DFT results

Task: estimate the r2SCAN+rVV10 result for pseudomorphic Pd on Pt(100) (remark: this method missed its lab check on wetting; the program warned about an electronic state).
Answer: ΔE_bury per atom (first ML beneath one substrate layer) 0.12 eV

Task: estimate the DFT-r2SCAN result for an O atom (bonded to 4 In; 2.81 Å from the defect) at an O vacancy (charge 0; the missing O was bonded to 2 In and 1 Zn; nearest metals Zn at 1.6 Å, In at 1.9 Å, In at 1.9 Å, Ga at 3.3 Å and Zn at 3.6 Å) in non-crystalline InGaZnO₄ formed by cooling at 3 kelvin per picosecond (remark: not checked against measurements; a learned potential made the glass; with the core hole its sign may differ).
Answer: ΔE_B(O 1s, initial state) with respect to the pristine-film O average 0.07 eV and initial-state contribution to the O 1s binding energy shift, referenced to the same atom with no defect present 0.05 eV

Task: estimate the r2SCAN + T-matrix and Boltzmann transport result for a Si dopant on an As site in zinc-blende indium arsenide (space group F-43m, No. 216) (charge -1, no free-carrier scattering, 1e20 defects/cm³, 300 K, relaxation-time approximation) (remark: this method missed its lab check on dopants that give free carriers; the defect's scattering is probably a little low; the host's gap nearly or wholly closes in this functional).
Answer: frequency below which phonons carry 50% of the heat 1.1 THz and phonon mean free path (MFP) at which cumulative κ reaches 50% of the total 400 nm

Task: estimate the RPBE on rescaled rev-vdW-DF2 geometries result for atomic nitrogen incorporated interstitially just below the (110)-oriented Mo surface (the most weakly bound atom of an adsorbed layer of 5.3 N atoms/nm² (3 per cell), with the others left on the surface, most stable site 2.15 to 4.3 Å deep) (remark: the same calculation in rev-vdW-DF2 missed its lab check on pure metals).
Answer: relative energy (on-surface nitrogen taken as zero) 1.78 eV

Q: What does DFT-PBEsol give for NaCl-type MgO with 4 Be substituted for Mg per 16 formula units (one quasi-random cell, (111) film at +1% biaxial strain, space group P1) (remark: not checked against measurements; for one orientation of the dopants)?
A: The strain energy relative to the unstrained cell is 3.4 meV per formula unit and the mean in-plane stress (positive for tension) is 3.0 GPa.

Task: estimate the DFT-PBEsol result for a random distribution of lutetium vacancies in cubic Al₂Lu (space group Fd-3m, No. 227) (5.9 per 100 lattice sites, or 18% of the Lu sites).
Answer: typical nearest-neighbour Lu–Lu separation 3.34 Å, typical nearest-neighbor distance from Lu to Al 3.12 Å and typical nearest-neighbour Al–Al separation 2.68 Å

Q: What does r2SCAN+rVV10 give for a shorted metal-ferroelectric-metal structure of Pca2_1 Hf₀.₅Zr₀.₅O₂(001) with O-terminated IrO₂(100) as top and bottom electrodes (8 cation planes thick, ordered alloy, rutile IrO2 strained to fit the film, abrupt single-domain model, polarization counted from cubic fluorite, at the interface that the polarization points away from) (remark: not checked against measurements; the film became distorted at an interface; the film reconstructed here)?
A: The surface density of contacts between the film's Hf and the electrode's Ir is 6.3 per nm², the minimum distance between Hf in the film and Ir in the electrode is 3.04 Å and the average Hf(film)–Ir(electrode) bond length is 3.22 Å.

Task: estimate the r2SCAN on HSE06 geometries result for a Ge monovacancy in zinc-blende Si₀.₅Ge₀.₅ (space group F-43m, No. 216) (an ordered alloy, charge -3, spin 1/2, about C2v symmetry, nucleus: Ge with 4 Si at 2.41 to 2.56 Å, 2.56 Å from the atom with the most spin, mean of 2 alike) (remark: a lower, rearranged state exists; the state is in doubt).
Answer: Voronoi atomic spin population ρ 0.074 electrons

Task: estimate the ωB97M-V//ωB97X-D3(BJ) result for the gas-phase dissociative ionization e⁻ + Ge(OMe)4 → Ge(OMe)3⁺ + OCH3 + 2 e⁻ (remark: not checked against measurements).
Answer: thermochemical threshold E_th(0 K) 10.89 eV

Task: estimate the r2SCAN + harmonic transition-state theory result for Fᵢ diffusion in tetragonal CuAl₂ (copper dialuminide) (space group I4/mcm, No. 140) (in the fastest direction, along [001]) (remark: not checked against measurements).
Answer: log₁₀[D(100 °C)/(m² s⁻¹)] -9.8, log₁₀[D(400 °C)/(m² s⁻¹)] -8.2, log₁₀[D(800 °C)/(m² s⁻¹)] -7.4, Arrhenius activation energy E_a of diffusion at 400 °C 0.27 eV and base-10 logarithm of the Arrhenius prefactor for diffusion in m²/s at 400 °C -6.1

Task: estimate the PBEsol (partly with r2SCAN force constants) + T-matrix result for a Co dopant on a C site in zinc-blende silicon carbide (charge +1, Co relaxed off the site, like an interstitial beside a vacancy) (remark: not checked against measurements; the defect's scattering is probably a little low; a weak resonance can come from the cell's size; from a small supercell, whose images affect the defect strongly; rough, as a distortion around the defect is nearly unstable).
Answer: resonance frequency for phonon scattering 2.1 THz

Q: What does r2SCAN on r2SCAN+rVV10 geometries give for Cl-substituted 2H-WS₂ (P63/mmc, 2.08% of S replaced, N_Cl = 7.7×10²⁰ cm⁻³) (bulk layered crystal, periodic array of neutral dopants, at the undoped r2SCAN+rVV10 lattice, no spin-orbit coupling) (remark: not checked against measurements)?
A: The M_rms·V_cell for dopant scattering of electrons (q = 0.66 Å⁻¹, states 0.00 eV from E_c) is 45 eV Å³.

Q: What does RPBE give for vacancy-mediated W self-diffusion in cubic W (tungsten) (space group Im-3m, No. 229) (path: a nearest-neighbour hop)?
A: The migration barrier E_m is 1.71 eV.

Task: estimate the B3LYP-D4/C-PCM result for the first intermediate in the aqueous cleavage of the Si-O bond of Si(OH)2-O in the ring Si(OH)2O(Si(OH)2O) (a cluster model of strained SiO2) by H3PO4 (3 further explicit waters, etchant at 1 mol/L, associative path; at this point: adduct).
Answer: Si-O bond distance (bond to the leaving group) 1.718 Å

Q: What does r2SCAN+rVV10 give for the reaction O-[C4H12NSi]* + HfCp2Me2 → O-Hf(C5H5)2Me* + [C4H12NSi]Me (HfCp2Me2 = bis(cyclopentadienyl)dimethylhafnium) at a full inhibitor layer of bis(dimethylamino)dimethylsilane (bound by SiMe2(NMe2)2 + H* → SiC4H12N* + C2H7N; 2.1 per nm²) on OH-terminated amorphous SiO₂ (4.1 OH nm⁻²) (1.45 nm² cell) (remark: not checked against measurements; one patch of a glass that a learned potential made; the slab has a lower form)?
A: The ΔE_r for forming the adsorbed products from the non-interacting reactants is -0.92 eV and the reaction energy from the separated reactants to the separated products is -0.33 eV.

Q: What does DFT-PBEsol give for the band of the symmetric Mo-F stretch of F bonded to Mo (mixed with the bend of OH bonded to two Al; one mode per cell) at the reacting site after the step O-H* + O-MoF5* → (O)2MoF4* + HF (earlier: MoF6 binds at O-H and loses F as HF) on hydroxylated α-Al2O3(0001), with 15.3 bridging OH per nm² (1.4 nm² cell) (remark: the product may have lower forms)?
A: The mean bond distance of the stretching bonds is 1.881 Å.

Task: estimate the LAK on r2SCAN geometries result for a Ga atom (bonded to 4 O; 2.29 Å from the defect) at interstitial H (charge -1; as a hydroxyl; nearest metals Ga at 2.3 Å, Zn at 2.4 Å, Zn at 2.7 Å, Zn at 2.8 Å and In at 3.0 Å) in amorphous In-Ga-Zn-O (In:Ga:Zn = 1:3:6) (remark: such values missed their lab check; a learned potential made the glass; metals trap two of the electrons, and in HSE06 such forms are almost never as stable as charge +1).
Answer: C_Q (e²qQ/h) of ⁷¹Ga -20.5 MHz

Task: estimate the transition-state theory on r2SCAN+rVV10 result for the reaction Al(CH3)2* → AlCH3* + CH3* (decomposition of an adsorbed fragment; the group's CH3 moves to a surface Si atom that is three or more bonds from its site, and its Al atom bonds to a surface Si atom that is two bonds from its site) at the two atoms of one dimer (Si-Al(CH3)2 and Si-CH3) on otherwise unpassivated Si(001)-(2×1) (2.36 nm² cell) (remark: this method missed its lab check on barriers; a state with two lone dangling bonds may have a lower, spin-polarized form; the surface rearranged as it relaxed).
Answer: log10[k(400 °C)/s⁻¹], starting from the first state of the path 9.6, log10[k(600 °C)/s⁻¹], starting from the first state of the path 10.3, log10[k(800 °C)/s⁻¹], starting from the first state of the path 10.7 and log10[k(1000 °C)/s⁻¹], starting from the first state of the path 11.0

Task: estimate the r2SCAN+rVV10 result for one HCl molecule in amorphous Si4O5N2 (at one cell's lowest site, centred 3.09 Å from the nearest atom of the undisturbed glass, closest contact H to O 1.89 Å) (remark: not checked against measurements; a learned potential made the glass; for the intact gas, which may also react with the glass).
Answer: binding energy of the dissolved species in the host (free gas as zero, negative if bound) -0.49 eV and zero-point vibrational energy (ZPVE) correction to the solution energy 0.05 eV

Q: What does ωB97X-D3(BJ) give for gaseous NClBr2⁺ (doublet, cation of: dibromochloroamine)?
A: The ZPE correction is 0.167 eV.

Task: estimate the r2SCAN+rVV10 result for one Kr atom in a-SiC:H with 42 at.% H (modeled as Si₄₀C₄₄H₆₀) (at one cell's lowest site, centred 2.82 Å from the nearest atom of the undisturbed glass, closest contact Kr to H 2.84 Å, at rest) (remark: the glass is a bond-switching model).
Answer: net charge on the Kr atom by Bader partitioning 0.00 e, maximum displacement magnitude among the glass matrix atoms 0.03 Å and glass strain energy 0.00 eV

Q: What does r2SCAN+rVV10 give for an isolated slab with 8 metal-atom layers built from bulk ferroelectric Pca21 Hf₀.₅Zr₀.₅O₂ in the (101) orientation (polar axis c, Hf and Zr in alternate planes, with 1 × (O replaced by NH) on each face per 37 Å² cell) (remark: not checked against measurements)?
A: The mean bond length of N bound to 4 cations (inside the film) is 2.11 Å and the mean Bader charge of N bound to 4 cations (inside the film) is -1.66 e.

Q: What does RPBE//rev-vdW-DF2 give for the reaction CH* → C* + H* on Si-terminated C49-TiSi2(021) (axes a < c < b)?
A: The intrinsic activation energy of the surface step, from the adsorbed reactant is 1.57 eV.

Q: What does CCSD(T)//ωB97X-D3(BJ) give for the gas-phase electron-impact dissociative ionization GeH₂(PH₃) + e⁻ → PH₃⁺ + GeH₂ + 2e⁻ (remark: not checked against measurements)?
A: The thermochemical threshold E_th(0 K) is 10.60 eV.